Calculated properties

As<sub>3</sub>CuTi<sub>2</sub> (#115) by N12 -> near-Fermi-level density of states (DOS, window half-width ≈ 0.2 eV) 0.550 states/eV per atom